According to self-consistent phonons (a learned potential corrected by r²SCAN, on DFT's structure as the potential relaxed it when warm), Ca4Ga3Si5 in Fmm2, No. 42 (temperature: 300) has an anharmonicity σ, without zero-point motion, at 300 K by SCPH in a potential corrected to r2SCAN of 0.41.